Simulation summary

ωB97M-V//r2SCAN+rVV10 run on InMe2(OiPr) adsorbed on α-cristobalite SiO2(101) with 4.9 single silanols per nm², molecular adsorbate, areal density 0.61 nm⁻² (remark: the same calculation in r2SCAN+rVV10 missed its lab check; counts from the monomer, though the vapour can be largely dimers; at best metastable, as a reacted form is lower in r2SCAN+rVV10) finished: energy of adsorption, negative when adsorption is favorable = -1.64 eV